DFT results

r2SCAN predicts that the Ca-Co-Sn compound CaCoSn (space group No. 129) has a mean density of states in a window of roughly ±0.2 eV centred on E_F of 0.551 states/eV per atom, a near-E_F spin polarization of -13.19 % and a maximum local spin moment of 1.684 μ_B.

PBEsol gives Sr2TiAlO6 (space group Fm-3m) (on the lattice of Sr2ZrAlO6) a mean density of states in a window of roughly ±0.2 eV centred on E_F of 0.461 states/eV per atom.